| compound | case | functional | remark | energy barrier for the surface reaction from the adsorbed initial state [eV] |
|---|---|---|---|---|
| H-transfer step from adsorbed CH₃NC(CH₃)O to the Ru(0001) surface, CH₃NC(CH₃)O* → CH₃C(O)NCH₂* + H* | - | r2SCAN+rVV10//rev-vdW-DF2 | the same calculation in rev-vdW-DF2 missed its lab check | 0.54 |
| surface reaction COOH(ads) → CO(ads) + OH(ads) on Mo/N-terminated β-Mo₂N(001) | - | rev-vdW-DF2 | this method missed its lab check | 0.17 |
| elementary step SiH₃Cl* → SiH₂Cl* + H* over the silicon-terminated (021) facet of C49-phase TiSi₂ (axis convention a < c < b) | - | RPBE//rev-vdW-DF2 | the saddle has no imaginary mode on a rigid slab; the reactant is unbound in this method, so this means little | 0.23 |
| Mo(CO)₂(NO)* dissociation into Mo(CO)(NO)* and CO* on Mo(321) | - | optB88-vdW//rev-vdW-DF2 | the same calculation in rev-vdW-DF2 missed its lab check; the saddle has no imaginary mode on a rigid slab | 0.54 |
| cyclo[C(CF₃)CHC(CF₃)OSiHO]_ads → cyclo[C(CF₃)CHC(CF₃)OSiO]_ads + H_ads at the rhodium (111) surface | - | rev-vdW-DF2 | this method missed its lab check | 0.38 |
| the reaction SiHCl* → SiH* + Cl* on Si-terminated CoSi2(111) | - | rev-vdW-DF2 | this method missed its lab check; the barrier may be too low, as DFT didn't follow the whole path | 0.79 |
| loss of one O atom from adsorbed OSiO to the surface, forming SiO* and O*, on Si-terminated MoSi₂(112) in the tetragonal phase | - | optB88-vdW//rev-vdW-DF2 | the same calculation in rev-vdW-DF2 missed its lab check; the surface itself rearranges | 1.02 |
| bond-breaking step that turns adsorbed CH₃C(CH)NH₂ into adsorbed CH₃C(CH)NH plus hydrogen adatom on Al/Ni-terminated NiAl(110) | - | RPBE//rev-vdW-DF2 | - | 0.42 |
| H-transfer step from adsorbed CH₂C(CH)OH to the Cu(111) surface, CH₂C(CH)OH* → CH₂C(CH)O* + H* | - | rev-vdW-DF2 | this method missed its lab check | 1.29 |
| fragmentation of a C6 chain adsorbed on Ir(211) into surface-bound CCCCC and an adsorbed carbon monomer | chain-C6: a chain of bare carbon atoms | r2SCAN+rVV10//rev-vdW-DF2 | the same calculation in rev-vdW-DF2 missed its lab check; a much lower path may exist | 1.45 |
| dissociation step *CH₃N(CH₂)CH₂CH₂N(CH₃)CH₃ → *CH₃N(CH₃)CH₂CH₂NCH₃ + *CH₂ on the (111) facet of NiSi terminated by both Ni and Si | - | optB88-vdW//rev-vdW-DF2 | the same calculation in rev-vdW-DF2 missed its lab check | 0.76 |